| Compound | Symmetry | Functional | Density ρ [g/cm³] | Average nearest-neighbor distance [angstrom] | a-axis length [angstrom] | c-axis length [angstrom] | avg. NN distance at the Mg site (4 neighbors) [angstrom] |
|---|---|---|---|---|---|---|---|
| MgZnO<sub>2</sub> | #156 | PBE | 4.122 | 1.995 | 3.298 | 5.203 | 1.990 |